DFT results

Task: estimate the GFN1-xTB (tight binding) result for In5GaP5As (P3m1) (remark: without LO-TO splitting).
Answer: top optical phonon 362 cm⁻¹